Simulation summary

PBEsol ΔSCF on r2SCAN geometries run on cadmium telluride, complex of a substitutional arsenic impurity at the tellurium site and a hydrogen interstitial defect, charge 0, atom: Cd with 1 As at 2.62 Å and 3 Te at 2.86 to 2.87 Å, 2.6 Å from the defect (remark: such values missed their lab check, which had only other elements) finished: Cd 3d BE shift vs. pristine crystal = -0.16 eV